Formula  Case  Functional  Remark  Ge 3d5/2 binding energy (referenced to the vacuum level of the adsorbate-free surface, calibrated to one measured line) [eV]  Germanium 3d5/2 core-electron binding energy shift (ΔCEBE) from the same level in the substrate [eV]  Ge 3d5/2 core-level shift excluding final-state screening, relative to the same line of the substrate [eV]  ΔBE_final(Ge 3d5/2) vs. substrate peak [eV]
pristine p(2×2)-reconstructed Ge(100) with buckled dimers  surface Ge atom (bonded to 3 Ge, and to S of the adsorbate; 0.6 Å below the adsorbate-free surface's top heavy atom) beside intact adsorbed BuSH, coverage = 0.78/nm2  r2SCAN ΔSCF on r2SCAN+rVV10 geometries  its lab check passed, but had no case like this; a 3p hole stands in for the 3d one  34.12  0.32  0.22  0.10
Si0.5Ge0.5(100) with every Si–Ge dimer saturated by OH (on Si) and H (on Ge), adjacent dimers in a row oppositely oriented  surface Ge atom (bonded to H, Si and Ge, and to C of the adsorbate; 1.4 Å below the adsorbate-free surface's top heavy atom) beside reacted hexafluoroacetylacetone (enol) (inserted into a surface Ge-Si bond), coverage = 0.82/nm2  r2SCAN ΔSCF on r2SCAN+rVV10 geometries  its lab check passed, but had no case like this; one random arrangement of the alloy; a 3p hole stands in for the 3d one; other products may be lower  34.01  0.69  0.37  0.32